DFT results

crystal & symmetry & case & method & remark & result & lab value \\
\hline
pyrite-type SnO2 & Pa-3 & (001) surface, 5.2 Å film & GGA-PBE & - & EA 6.27 eV & SnO2 (P42/mnm): electron affinity 4.8 eV \\
wurtzite aluminum nitride & - & C substitutional on N (C_N), +0.75% (0001) epitaxial strain, dopant fraction 1/18 & rSCAN & doubtful & net spin magnetic moment per cell 1 μB & - \\